Calculated properties

NbRe3S2Se6 in P-6m2 / rev-vdW-DF2 / calculated density 8.238 g/cm^3 / ⟨d_NN⟩ 2.505 Å / lattice constant a 3.332 Å / lattice parameter c 24.94 Å / Re-site bond length averaged over the 6 nearest neighbours 2.495 Å
In2Al2SeS3 in C2/m, C2/m-type order, 40% pairs of dissimilar atoms / MACE-MPA-0 (machine-learned potential) / energy relative to the Cm ordering with 40% unlike pairs 1.911 meV per atom
ReCoIn in I4mm / PBEsol / K_0 198 GPa
Pb3SnSe4 in C2/m, under 3 GPa pressure / LAK / calculated direct gap E_g,dir 0.434 eV
Fe2AsTe in P63/mmc / PBEsol+SOC / DOS near E_F (about ±0.2 eV) 1.040 states/eV per atom / maximum site-projected spin moment 1.045 μB / maximum absolute m_orb over all atomic sites 0.027 μB
Cs3Ag2I in P4/mmm / HSE06 / calculated E_gap 0.45 eV
β-cristobalite-type germanium oxide in I-42d / LDA / Hill shear modulus 15.06 GPa / Hill-averaged Young's modulus 37.91 GPa / stiffness matrix element C11 56.71 GPa / stiffness matrix element C12 -4.61 GPa / stiffness matrix element C13 23.10 GPa [measured: GeO2 (amorphous, glass): Young's modulus = 43.3 GPa; GeO2 (amorphous, vitreous): shear modulus = 18.1 GPa (298 K)]
Pb2Mo2NO5 in P4/mmm / r2SCAN+rVV10 / mean atomic volume 12.6 Å³ per atom
Pb2MgZnTe4 in Pm / PBEsol / reciprocal of the direction-averaged inverse hole effective mass 0.455 m0
CaMgTeSO8 in P3m1 / HSE06 / calculated direct gap E_g,dir 4.685 eV
Hf5Se9Te in P3m1, (0001) in-plane biaxial strain of +1% / r2SCAN+D3(BJ) / mean atomic volume 26.0 Å³ per atom
ZrHf2SiC4 in R3m / PET-OMat-S (machine-learned potential) / stiffness matrix element C11 362.7 GPa / stiffness matrix element C12 181.1 GPa / stiffness matrix element C13 135.3 GPa / stiffness matrix element C33 365.6 GPa / stiffness matrix element C44 -105.4 GPa
PdAuCu3 in C2/c, under +4.5% shear between [010] and [100] / r2SCAN+SOC / DOS near E_F (about ±0.2 eV) 0.297 states/eV per atom
BaLaSn2O6 in P4/mmm / MS-B86bl (remark: doubtful: it includes the strain energy of another functional's geometry) / formation energy from the elements -2.10 eV per atom
Ag2LiSbTe4 in I-42m / rMS-RPBEl (remark: doubtful: the gap is so narrow that the bands may be crossed or inverted) / calculated direct gap E_g,dir 0.110 eV
ScNiO3 in Pnma / PBEsol / mean atomic volume 9.4 Å³ per atom